Simulation summary

[HSE06 with r2SCAN's spin-orbit shift] Mg(OH)2/GaS vdW heterojunction: calculated energy gap of GaS = 3.30 eV, calculated energy gap of Mg(OH)2 = 4.69 eV
[r2SCAN+rVV10 with HSE06 band edges] Sb2Te2Se(0001) on a Ba2ZnSb2(010) substrate: valence band offset of Sb2Te2Se with respect to Ba2ZnSb2 = -0.618 eV, conduction band offset of Sb2Te2Se with respect to Ba2ZnSb2 = -1.03 eV
[r2SCAN+rVV10 with HSE06 band edges] K2Se(110) on a RbLaSe2(10-14) substrate: valence band offset of K2Se with respect to RbLaSe2 = -0.114 eV, conduction band offset of K2Se with respect to RbLaSe2 = -0.0234 eV
[HSE06+SOC] GaAs0.625P0.375/In0.1875Al0.3125Ga0.5As0.8125Sb0.1875 on GaAs(001): conduction band offset of In0.1875Al0.3125Ga0.5As0.8125Sb0.1875 with respect to GaAs0.625P0.375 = -0.0317 eV, valence band offset of GaAs0.625P0.375 with respect to In0.1875Al0.3125Ga0.5As0.8125Sb0.1875 = -0.356 eV, calculated energy gap of GaAs0.625P0.375 = 1.62 eV, calculated energy gap of In0.1875Al0.3125Ga0.5As0.8125Sb0.1875 = 1.23 eV